| compound | symmetry | case | theory | result |
|---|---|---|---|---|
| RuRh2 | #139 | - | r²SCAN | mean density of states in a window of roughly ±0.4 eV centred on E_F 0.999 states/eV per atom |
| MgTi4InN2 | #187 | P on the N site, 1 out of 8 | HSE06 | mean density of states in a window of roughly ±0.4 eV centred on E_F 0.387 states/eV per atom |
| CdZn5O6 | #6 | Al on the Zn site (site 4 of 5), 1 out of 10 | HSE06 | ΔE_sub -2.96 eV |
| MgCd3S2Se2 | #160 | neutral missing Mg atom, 32-atom supercell, referenced to the pure elements | PET-OMat-S (machine-learned potential) | defect formation energy 4.98 eV |